First-principles data

Compound & Symmetry & Theory & C$_{abs}$/V of a small sphere in water (400–700 nm) [μm²/μm³] & C$_{abs}$/V of a small sphere in water (700–1350 nm) [μm²/μm³] \\
\hline
Ca$_{2}$Pd$_{4}$Ga$_{3}$ & Cmce & r²SCAN & 25 & 4.7 \\
SrPtIn$_{4}$ & Pmma & r²SCAN & 12 & 3.1 \\